First-principles data

DFT (PBEsol) run on La2Ni2Zn (Immm), neutral Zn vacancy, 30-atom cell finished: average DOS within approximately ±0.4 eV of the Fermi level = 0.828 states/eV per atom
r2SCAN meta-GGA run on TaNb4TiC3 (Cm), neutral Nb vacancy (site 2 of 4), 36-atom cell finished: average DOS within approximately ±0.4 eV of the Fermi level = 0.464 states/eV per atom
HSE06 hybrid DFT run on AuSrP (P-6m2, hexagonal) finished: average DOS within approximately ±0.4 eV of the Fermi level = 0.119 states/eV per atom
r2SCAN meta-GGA run on ScAl2 (P63/mmc) finished: average DOS within approximately ±0.4 eV of the Fermi level = 0.552 states/eV per atom
HSE03+SOC run on V5P3 (P6_3/mcm, hexagonal) finished: average DOS within approximately ±0.4 eV of the Fermi level = 0.643 states/eV per atom
r2SCAN+SOC run on Pd2V2C (R-3m, rhombohedral), neutral missing Pd atom, 35-atom supercell finished: average DOS within approximately ±0.4 eV of the Fermi level = 0.867 states/eV per atom
MGGAC run on GeSi13C2 (Cm, monoclinic), substitutional In on the Si site (site 1 of 10), 1 out of 26 finished: average DOS within approximately ±0.4 eV of the Fermi level = 0.090 states/eV per atom
r2SCAN meta-GGA run on Ca2Zn3GaGe4 (C222), Cd substituting for Zn (4-fold site), 1 in 9 finished: average DOS within approximately ±0.4 eV of the Fermi level = 0.201 states/eV per atom
r2SCAN+SOC run on Ge8Si5C3 (Cm, monoclinic) finished: average DOS within approximately ±0.4 eV of the Fermi level = 0.094 states/eV per atom
TM run on 2H-tantalum disulphide, substitutional C on the S site, 1 out of 16 finished: average DOS within approximately ±0.4 eV of the Fermi level = 0.463 states/eV per atom
HSEsol run on Ti8Si2C3N3 (P-3m1) finished: average DOS within approximately ±0.4 eV of the Fermi level = 0.229 states/eV per atom
WC run on MgCu6Al (P-6m2), neutral Cu vacancy (site 2 of 2), 24-atom cell finished: average DOS within approximately ±0.4 eV of the Fermi level = 0.277 states/eV per atom